Calculated properties

hybrid DFT (HSE06) run on Ag2SnSbS4 [Pmn21] finished: calculated band gap in the presence of spin-orbit coupling = 0.00 eV
DFT (r2SCAN) run on Hf4N3 [I4/mmm] finished: density of states at the Fermi level with spin-orbit coupling = 0.40 per eV per atom, SOC-corrected cohesive energy = 7.11 eV atom⁻¹
DFT (r2SCAN) run on Mg3Ni4In2 [P-3m1] finished: hyperbolic spectral bandwidth Δ(ħω) = 0.00 eV, mean interband ε″ (800–2500 nm) = 16
DFT (r2SCAN) run on Cu11As3 [Amm2] finished: imaginary dielectric function ε_2 (interband only) at 3 eV = 14, imaginary dielectric function ε_2 (interband only) at 5 eV = 7.4